Simulation summary

Al1 Co2 Ni1 (Fm-3m), under uniaxial strain of +0.8% in the [111] direction; DFT (PBEsol); lattice parameter a 5.594 Å; ρ 7.724 g cm⁻³; average nearest-neighbor distance 2.417 Å; minimum first-shell coordination distance d_min of Co 2.417 Å; distance from Co to its farthest first-shell neighbor 2.438 Å; mean ε_trans -0.133 %
InSeBr (P63mc); r2SCAN+D3(BJ); lattice parameter a 3.948 Å; c-axis lattice parameter 12.61 Å; ρ 5.343 g cm⁻³; average nearest-neighbor distance 2.727 Å; d_min(In–any atom) 2.634 Å; vs lab value: InSeBr (CdCl2 type, R-3m): density = 5.11 g/cm³ (experimental density, not X-ray)
Zr3W3C5 (Cm); DFT (r2SCAN); lattice parameter a 5.525 Å; b 9.554 Å; c-axis lattice parameter 5.552 Å; ρ 10.65 g cm⁻³; average nearest-neighbor distance 2.123 Å; conventional-cell β 109.6 deg
Ba2Pt4GeSb3 (P-4m2), +0.8% biaxial strain in the (110) plane; DFT (r2SCAN); lattice parameter a 4.708 Å; c-axis lattice parameter 10.65 Å; ρ 10.50 g cm⁻³; average nearest-neighbor distance 2.852 Å; minimum first-shell coordination distance d_min of Pt 2.650 Å; distance from Pt to its farthest first-shell neighbor 2.766 Å
Pt1 S6 Se2 Zr3 (R-3m), under uniaxial strain of -0.8% in the [0001] direction; hybrid DFT (HSE06); lattice parameter a 7.511 Å; c-axis lattice parameter 17.10 Å; ρ 4.883 g cm⁻³; average nearest-neighbor distance 2.501 Å; minimum first-shell coordination distance d_min of Se 2.680 Å; distance from Se to its farthest first-shell neighbor 2.680 Å
ordered Ba0.75Sr0.25Mg (P4/mmm), under uniaxial strain of +1.5% in the [001] direction; DFT (r2SCAN); lattice parameter a 4.342 Å; c-axis lattice parameter 17.24 Å; ρ 3.049 g cm⁻³; average nearest-neighbor distance 3.727 Å; minimum first-shell coordination distance d_min of Ba 3.781 Å; distance from Ba to its farthest first-shell neighbor 4.440 Å
Cs1 Mg1 Na1 Pb1 (Ama2), under uniaxial strain of +0.75% in the [001] direction; DFT (r2SCAN); lattice parameter a 6.708 Å; b 9.038 Å; c-axis lattice parameter 11.07 Å; ρ 3.834 g cm⁻³; average nearest-neighbor distance 3.248 Å; minimum first-shell coordination distance d_min of Pb 2.830 Å
ordered InGa0.5Al0.5O3 (Cm), +1% (010) biaxial strain; DFT (r2SCAN); lattice parameter a 12.44 Å; b 3.178 Å; c-axis lattice parameter 6.008 Å; ρ 5.949 g cm⁻³; average nearest-neighbor distance 1.921 Å; minimum first-shell coordination distance d_min of O 1.784 Å
Ge2 Nb1 (I4/mmm), +1.5% (001) biaxial strain; DFT (r2SCAN); lattice parameter a 3.438 Å; c-axis lattice parameter 8.452 Å; ρ 7.919 g cm⁻³; average nearest-neighbor distance 2.767 Å; minimum first-shell coordination distance d_min of Ge 2.753 Å; distance from Ge to its farthest first-shell neighbor 2.849 Å; vs lab value: unstrained Ge2 Nb1 (CrSi2 type, P6222): density = 8.295 g/cm³ (X-ray density)
Ni1 Pt2 (P-3m1); DFT (r2SCAN); lattice parameter a 2.737 Å; c-axis lattice parameter 6.547 Å; ρ 17.55 g cm⁻³; average nearest-neighbor distance 2.595 Å
Cl4 K2 Pb1 (C2/m), -0.8% (001) biaxial strain; hybrid DFT (HSE06); lattice parameter a 14.39 Å; b 4.153 Å; c-axis lattice parameter 8.817 Å; ρ 3.162 g cm⁻³; average nearest-neighbor distance 2.975 Å; minimum first-shell coordination distance d_min of Cl 2.842 Å
Cu1 O4 Sn3 (P4mm); r2SCAN+rVV10; lattice parameter a 3.798 Å; c-axis lattice parameter 18.00 Å; ρ 6.188 g cm⁻³; average nearest-neighbor distance 2.111 Å; minimum first-shell coordination distance d_min of Cu 1.929 Å; distance from Cu to its farthest first-shell neighbor 1.939 Å